Calculated properties

orthorhombic TaVPt6 (Cmmm, #65) by PBEsol => magnetization M 0.08 μ_B/atom
V3CoIr2 (C2/m) by r²SCAN => theoretical density 12.73 g/cm^3, avg. NN distance rNN 2.559 Å, lattice parameter a 8.127 Å, cell parameter along the b axis 3.794 Å, c lattice constant 5.235 Å, lattice parameter β (conventional cell) 105.5 °
cubic GdNi4In (F-43m, #216) by SCAN+rVV10 => density of states N(E) averaged over approximately EF ± 0.2 eV 0.655 states/eV per atom, spin polarization P close to the Fermi level 16.25 %, maximum local spin moment 6.937 Bohr magnetons
monoclinic CaGe2O5, biaxially strained by -2% in the (001) plane by HSE06 => theoretical band gap 4.85 eV
monoclinic dialuminum triselenide (Cc, #9) by r²SCAN => lowest optical phonon frequency at Γ (imaginary shown as negative) 56.32 cm⁻¹, one-third of the trace of the high-frequency dielectric tensor 5.348, orientationally averaged refractive index in the long-wavelength limit 2.312
orthorhombic RbNa2AgSO (Pmn21, #31) by r2SCAN+D3(BJ) => electron effective mass m* 0.63 mₑ
orthorhombic HfZr2N2 (Immm, #71) by r²SCAN => formation energy from the elements -1.58 eV per atom
tetragonal Hf3Fe2Ni (P4/mmm, #123) by HSE06 => average volume per atom 15.6 Å³/atom
hexagonal RbKNaSb (P63mc, #186) by BLYP => harmonic mean of the directional hole effective masses 0.679 mₑ, isotropic shear modulus μ (Hill approximation) 7.01 GPa, Young's modulus E in the Hill approximation 17.40 GPa, c11 24.32 GPa, c12 8.53 GPa
powellite (calcium molybdenum oxide), +3% axial strain in the [110] direction by PET-OMAD-S (machine-learned potential) => lowest optical phonon frequency at Γ (imaginary shown as negative) 106.3 cm⁻¹
orthorhombic HfPb2GeO8 (Cmm2, #35), lattice fixed to that of HfSn2GeO8 by HSE06 => theoretical band gap 2.57 eV
ScPt7 (Fm-3m) by PBEsol (remark: without LO-TO splitting) => highest-frequency Γ mode without LO–TO splitting 227 cm⁻¹
tetragonal CsRbH2I4 (I422, #97) by LDA => c13 9.62 GPa, c33 14.44 GPa, c44 3.88 GPa, Voigt-Reuss-Hill Poisson ratio ν_VRH 0.329, polycrystalline P-wave velocity 2.206 km s⁻¹, aggregate shear-wave velocity VS 1.115 km s⁻¹
tetragonal Ag2PtPd (P4/mmm, #123) by MACE-MPA-0 (machine-learned potential) => c44 55.45 GPa, Voigt-Reuss-Hill Poisson ratio ν_VRH 0.348, polycrystalline P-wave velocity 3.696 km s⁻¹, aggregate shear-wave velocity VS 1.785 km s⁻¹, Debye temperature from elastic constants 234.0 K
CaLa2ZrO6 (R3) by HSE06 => theoretical lowest direct band-gap energy E_dir 6.206 eV
monoclinic Ca2C3 (C2/m, #12) by HSE06 => formation energy from the elements -0.17 eV per atom
rhombohedral HgZn4Te5 (R3m, #160), pressurized to 0.5 GPa by Stillinger-Weber (force field) (remark: without LO-TO splitting) => highest-frequency Γ mode without LO–TO splitting 278 cm⁻¹
hexagonal Cu2GaAlO4 (P-6m2, #187) by PET-OMAD-S+D3(BJ) (machine-learned potential) => isotropic shear modulus μ (Hill approximation) 63.60 GPa, Young's modulus E in the Hill approximation 170.6 GPa, c11 269.6 GPa, c12 90.52 GPa, c13 104.6 GPa, c33 555.5 GPa
Li2BeSi (F-43m) by PBEsol (remark: doubtful) => one-third of the trace of the high-frequency dielectric tensor 18.75, orientationally averaged refractive index in the long-wavelength limit 4.330
orthorhombic SrCaAg2Au2Si4 (C222, #21) by HSE06 (remark: without LO-TO splitting) => highest-frequency Γ mode without LO–TO splitting 433 cm⁻¹
triclinic SrB2ZrS3O3 (P1, #1) by PBE0-1/3 => lowest optical phonon frequency at Γ (imaginary shown as negative) 80.74 cm⁻¹
RuAl2 (Fddd), -2% biaxial strain in the (001) plane by PET-MAD-S 1.6 (machine-learned potential) => average volume per atom 13.4 Å³/atom
hexagonal ZrLiSi (P-6m2, #187) by LDA => theoretical band gap 0.00 eV
hexagonal Mg4IrNiIn2 (P-6m2, #187) by MACE-MPA-0 (machine-learned potential) => B0 68 GPa
tetragonal RhSi2 (I4/mcm, #140) by HSE06 => theoretical band gap 0.00 eV
monoclinic Ag2AuGaF6 (C2/m, #12) by PBEsol (remark: doubtful: two programs disagree under PBEsol) => electron effective mass m* 1.06 mₑ
hexagonal iron diboride (P6/mmm, #191), lattice fixed to that of MoB2 by optB88-vdW => density of states N(E) averaged over approximately EF ± 0.2 eV 0.627 states/eV per atom, mean Fermi speed 3.163 10⁵ m/s, spin polarization P close to the Fermi level -16.55 %, maximum local spin moment 2.846 Bohr magnetons
Ga3SiCN3 (Pm) by HSE06 => theoretical lowest direct band-gap energy E_dir 3.867 eV
tetragonal Hf3TaV2 (P4mm, #99) by HSE06 => theoretical band gap 0.00 eV
AlSiS3 (P-31m) by HSE06+D3 => theoretical density 2.530 g/cm^3, avg. NN distance rNN 2.193 Å, lattice parameter a 5.905 Å, c lattice constant 6.574 Å, Al-site bond length averaged over the 6 nearest neighbours 2.453 Å
rhombohedral Ca2Co3Au (R-3m, #166), biaxially strained by -1% in the (10-10) plane by r2SCAN+rVV10 => magnetization M 0.65 μ_B/atom
monoclinic Cs2H2SSe (Pm, #6) by revPBE0 => theoretical band gap 4.83 eV